Calculated properties

CdZn4O5 in Cm
functional: SevenNet-0 (machine-learned potential)
formation enthalpy: -1.4 eV per atom

Pt4SSe7 in Pm, In substituting for Pt (site 3 of 3), 1 in 8
functional: rev-vdW-DF2
substitutional energy: 0.0 eV

Sn2STe2Se in P2/m, No. 10
functional: PET-OMAD-S (machine-learned potential)
remark: doubtful: it includes the strain energy of another functional's geometry
formation enthalpy: -0.2 eV per atom

bcc Li
functional: PBEsol
ν_VRH: 0.359
experimental value: Poisson's ratio 0.3734 (cubic, 298 K)